rVV10 gives BiAsS3 (space group R3m, rhombohedral) a lowest Γ-point phonon frequency excluding acoustic modes (imaginary reported as negative) of -41.50 cm^-1.
MACE-MPA-0 (machine-learned potential) predicts that Fe2AsI (space group R3m, rhombohedral) has a lowest Γ-point phonon frequency excluding acoustic modes (imaginary reported as negative) of 67.24 cm^-1.
PBEsol gives KIrS2 (space group P63/mmc, hexagonal) a lowest Γ-point phonon frequency excluding acoustic modes (imaginary reported as negative) of 39.05 cm^-1.
PET-OMat-S (machine-learned potential) gives Cd6ZnS2Se5 (space group R3m, rhombohedral) a lowest Γ-point phonon frequency excluding acoustic modes (imaginary reported as negative) of 20.09 cm^-1.
PET-OMAD-S+D3(BJ) (machine-learned potential) predicts that SiHBr3 (space group P63) (at 8 GPa) has a lowest Γ-point phonon frequency excluding acoustic modes (imaginary reported as negative) of 78.59 cm^-1.
PET-MAD-S 1.6 (machine-learned potential) gives Pb3SnSe2Te2 (space group R3m, rhombohedral) a lowest Γ-point phonon frequency excluding acoustic modes (imaginary reported as negative) of 24.57 cm^-1.
r2SCAN gives a nanosheet of Sn2PtS6 a lowest Γ-point phonon frequency excluding acoustic modes (imaginary reported as negative) of 62.12 cm^-1.
MACE-MPA-0 (machine-learned potential) predicts that AuCu7 (space group Fm-3m, cubic) has a lowest Γ-point phonon frequency excluding acoustic modes (imaginary reported as negative) of 77.88 cm^-1.
PET-OMat-S (machine-learned potential) predicts that InCu2Sb (space group P21/m) has a lowest Γ-point phonon frequency excluding acoustic modes (imaginary reported as negative) of 54.97 cm^-1.
PET-MAD-S 1.6 (machine-learned potential) gives Ba2Ga3Al4Ge (space group P-4m2, tetragonal) a lowest Γ-point phonon frequency excluding acoustic modes (imaginary reported as negative) of 67.37 cm^-1.
rVV10 predicts that CoPt4Zn (space group P4/mmm, tetragonal) has a lowest Γ-point phonon frequency excluding acoustic modes (imaginary reported as negative) of 55.81 cm^-1.
HSE06 gives Sr2ZnGeN (space group P21/m, monoclinic) a lowest Γ-point phonon frequency excluding acoustic modes (imaginary reported as negative) of 50.88 cm^-1.